First-principles data

Crystal; Symmetry; Functional; Result
NiGa5; No. 140; r²SCAN; "PDOS(E_F) of nickel 3d orbitals per eV per atom of Ni 0.28; PDOS(E_F) of gallium 4s orbitals per eV per atom of Ga 0.064; PDOS(E_F) of gallium 4p orbitals per eV per atom of Ga 0.12"
Sr2AgSb; Amm2; r2SCAN+rVV10; "PDOS(E_F) of strontium 4d orbitals per eV per atom of Sr 0.13; PDOS(E_F) of silver 4d orbitals per eV per atom of Ag 0.006; PDOS(E_F) of antimony 5s orbitals per eV per atom of Sb 0.001; PDOS(E_F) of antimony 5p orbitals per eV per atom of Sb 0.093"
MgCu2Au6; No. 12; r²SCAN; "PDOS(E_F) of copper 3d orbitals per eV per atom of Cu 0.099; PDOS(E_F) of gold 5d orbitals per eV per atom of Au 0.070"
W3FeB3; No. 63; r²SCAN; "PDOS(E_F) of tungsten 5d orbitals per eV per atom of W 0.48; PDOS(E_F) of iron 3d orbitals per eV per atom of Fe 0.81; PDOS(E_F) of boron 2p orbitals per eV per atom of B 0.072"